First-principles data

With HSE06, we obtain for Cs2BO3 (P63/mmc, hexagonal) a largest magnitude of the magnetisation integrated over one O-centred atomic sphere of 0.23 μ_B.

With r²SCAN, we obtain for La2Rh4SnAs3 (P-4m2, tetragonal) an ε_2^inter(0.5 eV) of 42, an ε_2^inter(0.75 eV) of 34, an ε_2^inter(1 eV) of 31, an ε_2^inter(1.25 eV) of 26, an ε_2^inter(1.5 eV) of 17 and an ε_2^inter(2 eV) of 14.

Calculations on C2H3CdCl2N3S (P21/c, monoclinic) with r2SCAN+rVV10 yield an n-type DOS effective mass of 14 m0, an effective density of states in the conduction band at 300 K of 1.3e+21 cm^-3, an energy offset of the second conduction band from the first of 0.00 eV, an effective hole mass of 7.4 m0, a m_dh* of 6.6 m0 and an effective valence band density of states (300 K) of 4.3e+20 cm^-3.

With HSE06, we obtain for NaCuSe (P4/nmm, tetragonal) a computed energy band gap of 1.22 eV.

With r2SCAN+rVV10, we obtain for C13H12Br2N2Zn (P-1, triclinic) an avg. Bader vol. (N) of 13.7 Å³, an avg. Bader vol. (H) of 6.5 Å³, an avg. Bader vol. (Zn) of 12.8 Å³, an avg. Bader vol. (C) of 10.3 Å³ and an avg. Bader vol. (Br) of 41.3 Å³.

With r²SCAN, we obtain for Cu2Ga2Al (Pmmn, orthorhombic) a number of 3d electrons per copper atom in filled states of 9.7, a copper 3d band centre (filled states only, Fermi level at zero) of -4.37 eV, a number of 4s electrons per gallium atom in filled states of 1.1, a gallium 4s band centre (filled states only, Fermi level at zero) of -7.08 eV, a number of 4p electrons per gallium atom in filled states of 2.4 and a gallium 4p band centre (filled states only, Fermi level at zero) of -4.17 eV.

With r2SCAN+rVV10, we obtain for InSnSe (P-3m1) a density of states at the Fermi energy of 0.066 per eV per atom.

Calculations on Ti6FeCo (I4/mmm, tetragonal) with r²SCAN yield a net spin moment of 0.03 μB per atom.

Calculations on Zr12ZnAl3 (P4/mmm, tetragonal) with r²SCAN yield a perceptual lightness L* of 80, a CIE a* of -1, a CIELAB b* (+ yellow, − blue) of 0.00 and a chroma (C*_ab) of 1.

Calculations on LiCu3ZrS4 (P-43m, cubic) with r²SCAN yield a r2SCAN gap without SOC of 2.22 eV.

Calculations on La4N (Pm-3m, cubic) with r2SCAN+rVV10 (remark: metallic, and in good metals electrons carry most of the heat) yield a Pugh ratio (K/G) of 1.74, a longitudinal acoustic velocity of 3.55 km/s, a shear wave velocity of 2.02 km/s, a v_m of 2.25 km/s, a T_D of 219 K and a κ_min of 0.45 W/(m K).

Calculations on SrY2PdO6 (P21/c) with r²SCAN yield an elastic tensor component C44 of 54.2 GPa, an elastic tensor component C55 of 64.5 GPa, an elastic tensor component C66 of 46.7 GPa, an elastic tensor component C15 of 0.0 GPa, an elastic tensor component C25 of 1.0 GPa and an elastic tensor component C35 of -10.4 GPa.